formula & symmetry & system & theory & remark & result \\
\hline
Tl$_{2}$ZnF$_{4}$ & I4/mmm & - & GW (G₀W₀@HSE06) & - & theoretical direct gap E$_{g}$,dir 6.302 eV \\
As$_{5}$P & - & 2D form & MACE-MPA-0 (machine-learned potential) & - & lowest zone-center optical phonon frequency (negative if imaginary) 25.80 cm^-1 \\
MnNi$_{2}$ & P2$_{1}$/m & uniaxially strained by +3% along [100], zero transverse strain & HSE12s & - & theoretical band-gap energy 0.00 eV \\
Ag$_{2}$PbTe$_{3}$ & Cmc2$_{1}$ & at the lattice parameters of Ag$_{2}$GeTe$_{3}$ & DFT-HSE06 & - & theoretical band-gap energy 0.00 eV \\
VCuCd$_{2}$ & P4/mmm & - & DFT (LDA) & - & ΔE$_{f}$ 0.28 eV atom⁻¹ \\
SrAgSn & P$\bar{6}$m2 & - & MACE-MPA-0 (machine-learned potential) & - & c$_{44}$ 24.60 GPa; ν$_{H}$ 0.227; longitudinal sound velocity v$_{l}$ (polycrystalline) 3.356 km/s; aggregate shear-wave velocity V$_{S}$ 1.996 km/s; Debye characteristic temperature from elastic data 217.0 K \\
Lu2AlNbO7 & Cm & -0.8% biaxial strain in the (001) plane & LAK & - & strain-induced change in total energy 1.563 meV per atom; average in-plane normal stress (+ tensile, − compressive) -1.792 GPa \\
Sc$_{6}$HfGeN & F$\bar{4}$3m & - & DFT-PBEsol & - & average volume per atom 19.4 Å^3/atom \\
Ti$_{3}$Pd$_{5}$ & P4/mmm & uniaxial strain ε = -2.4% along [100] & SOGGA & - & theoretical band-gap energy 0.00 eV \\
W2IrPtNi2 & P4mm & - & PET-OMat-S (machine-learned potential) & - & G$_{Hill}$ 106.3 GPa; Hill Young's modulus E$_{H}$ 280.0 GPa; c$_{11}$ 441.7 GPa; c$_{12}$ 142.1 GPa; c$_{13}$ 193.6 GPa; c$_{33}$ 353.1 GPa \\
Ti$_{2}$Ru$_{7}$ & Fmmm & uniaxial strain ε = +0.5% along [001] & DFT-r2SCAN & - & a 4.644 Å; cell length b 9.016 Å; unit-cell edge length c 12.53 Å; density 10.17 g/cm³; average nearest-neighbour interatomic distance 2.506 Å; minimum first-shell coordination distance d$_{min}$ of Ti 2.739 Å \\
Ti4Ni2Si3Ge & Amm2 & - & DFT-HSE06 & - & N(E) within ~0.2 eV of E$_{F}$ 0.364 states/eV per atom \\
La$_{3}$Cd$_{2}$Sn$_{4}$ & C2/m & - & DFT-PBEsol & - & ΔE$_{f}$ -0.62 eV atom⁻¹ \\
FeGaAl & P4$_{2}$/mmc & - & r2SCAN+SOC & not the ground state & net spin moment 0.50 μB/atom \\
ordered In$_{0.75}$Ga$_{0.25}$Se$_{0.75}$S$_{0.25}$ & Cm & ε$_{biax}$ = -2% in the (100) plane & r2SCAN+D3(BJ) & - & electron effective mass 0.17 mₑ \\
WNi$_{4}$ & I4/m & uniaxial strain ε = +2.4% along [110] & vdW-DF3-opt2 & - & N(E) within ~0.2 eV of E$_{F}$ 0.901 states/eV per atom \\